Calculated properties

Compound & Space group & System & experimental value & Method & Remark & Result \\
\hline
AsSBr & P2_1/c, no. 14 & - & AsSBr (phase not stated): optical gap 2.67 eV (absorption edge) & HSE06+D3 & - & computed E_gap 2.75 eV \\
Fe2W2MoO12 (iron tungsten molybdenum oxide) & P-1, no. 2 & - & - & r²SCAN+U & - & Li intercalation capacity 35 mAh/g \\
KBiTe2 (potassium bismuth telluride) & Fd-3m, no. 227 & (100)-oriented surface & - & r²SCAN & - & E_surf 0.18 J m⁻² \\
Sr3MgCdAs2Se2 & R3m, no. 160 & - & - & r²SCAN & - & ε∞ (r2SCAN) 6.65 \\
TlCuMg17Cd5S24 & P1, no. 1 & - & - & the Bethe-Salpeter equation (on r²SCAN's bands) & - & BSE binding energy of the lowest singlet exciton 0.731 eV; exciton singlet–triplet splitting 113.2 meV \\
NaSrZnSiC6 & R3m, no. 160 & - & - & r²SCAN & - & G-modulus 58 GPa; E-modulus 144 GPa \\
In4TiO4 & I-4 & (112) surface & - & r²SCAN+rVV10 & - & E_surf 0.36 J m⁻² \\
Al5Si18C20PN4 & Pm, no. 6 & - & - & r²SCAN & - & atomic volume 10.4 Å³ per atom \\
beta-MoGe2 & I4/mmm & - & - & r²SCAN & - & current spin polarisation (positive for majority spin) 0.00 %; ħω_p (minimum over directions) 2.01 eV; maximum plasma frequency over all directions 2.57 eV; product of bulk resistivity and electron mean free path 55.6 10⁻¹⁶ Ω m²; resistivity × electron MFP, best axis 43.3 10⁻¹⁶ Ω m²; resistivity–mean free path product along the least favorable axis 64.7 10⁻¹⁶ Ω m² \\
Hf2Ta4Rh5Ir2Sb7 & C2 & interstitial He & - & r²SCAN & in a cell of 20 atoms & binding energy of a single interstitial He atom -0.62 eV; relaxation volume of one He interstitial 2.3 Å^3 \\
V4Ru2Pt3 & I4/mmm & (001) surface & - & r²SCAN & - & E_surf 1.46 J m⁻² \\
BaHf2S4 (barium hafnium sulfide) & P2_1/m, no. 11 & - & - & r²SCAN & - & B0 63 GPa \\
Ag2CdGeTeSe3 & Cm, no. 8 & (001)-oriented surface & - & r²SCAN+rVV10 & - & E_surf 0.35 J m⁻² \\
CsAuTe & Pmma & (001) surface & - & r²SCAN & - & VBM depth below vacuum 3.58 eV \\
kyanite-type Al2GeO5 & - & Cl interstitial defect & - & r²SCAN, against HSE06's band edges & - & depth of the donor charge transition level from the CBM 2.68 eV; defect acceptor level above the valence band edge 3.36 eV; deepest defect level measured from the nearest band edge 2.68 eV \\
MgCd4Te5 & I-4m2 & (100) surface & - & r²SCAN+rVV10 & - & E_surf 0.39 J m⁻² \\
Sr2Ca5Cd2Se3S6 & P-3m1, no. 164 & (0001)-oriented surface & - & r²SCAN+rVV10 & may be polar & E_surf 1.83 J m⁻² \\
wurtzite aluminum arsenide & - & - & - & HSE06 with spin-orbit coupling where it matters, averaged at 300 K, over all directions & - & HSE06 mean hole effective mass mh* 0.65 m0 \\
CuCo2InS4 & I-42m & - & - & r²SCAN & - & net magnetic moment μ 0.00 μ_B/atom \\
dimolybdenum phosphide & Pnma, no. 62 & (011)-oriented surface & - & RPBE & - & DFT (RPBE) adsorption energy for N* -0.82 eV \\
rutile iridium dioxide & - & - & formation enthalpy -242 kJ/mol (tetragonal) & r²SCAN & - & heat of formation -0.95 eV atom⁻¹ \\
Rh6PdHg3Ga6 & P4/mmm & - & - & r²SCAN & - & net magnetic moment μ 0.00 μ_B/atom \\
TiTe3 & P21/m & - & - & r²SCAN+D4 & - & ρ 6.50 g/cm3; total density of states (TDOS) at EF 0.335 per eV per atom \\
NaLiBi2Se4 & P2/m & - & - & HSE06 & - & computed min. direct gap 1.69 eV \\